Simulation summary

crystal & space group & method & result \\
\hline
CoIrNi2Si4 & P21/m & PBE & crystallographic density Dx 7.807 g cm⁻³; mean nearest-neighbour distance 2.318 angstrom; unit cell dimension a 5.234 angstrom; unit cell dimension b 3.309 angstrom; c-axis length 11.81 angstrom; β angle of the conventional unit cell 90.12 ° \\
monoclinic ordered Sn0.25Ge0.5Si0.25 & Cm, monoclinic & PBE & crystallographic density Dx 4.700 g cm⁻³; mean nearest-neighbour distance 2.483 angstrom; unit cell dimension a 13.86 angstrom; unit cell dimension b 4.173 angstrom; c-axis length 7.242 angstrom; β angle of the conventional unit cell 99.94 ° \\
monoclinic Ga4Al4N2As5P & Cm, monoclinic & PBE & crystallographic density Dx 4.386 g cm⁻³; mean nearest-neighbour distance 2.162 angstrom; unit cell dimension a 10.65 angstrom; unit cell dimension b 7.635 angstrom; c-axis length 7.643 angstrom; β angle of the conventional unit cell 90.13 ° \\
tetragonal LiZnPSe4 & I-4, tetragonal & PBEsol & crystallographic density Dx 4.107 g cm⁻³; mean nearest-neighbour distance 2.300 angstrom; unit cell dimension a 6.029 angstrom; c-axis length 9.324 angstrom; average distance between Se and its 3 nearest neighbours 2.401 angstrom \\